Computed values

Q: What does PET-OMat-S (machine-learned potential) give for the (112̄0) rhombohedral Al₃CuNi₃ surface (R3m) (thickness t = 4.0 Å)?
A: The specific surface energy is 1.50 J/m².

Task: estimate the PET-OMAD-S (machine-learned potential) result for the (101̄1) rhombohedral Ga₂Ru₂V₃ surface (R3̄m) (thickness t = 7.2 Å).
Answer: specific surface energy 2.72 J/m²

Q: What does optB88-vdW give for the (1 0 0) tetragonal InPd₂SrSi surface (P4/nmm) (thickness t = 6.5 Å)?
A: The specific surface energy is 0.95 J/m².

Q: What does AM05 give for the (1 1 0) tetragonal GaCoTi₂ surface (P4/mmm) (thickness t = 3.9 Å) (remark: doubtful: it includes the strain energy of another functional's geometry)?
A: The specific surface energy is 1.95 J/m².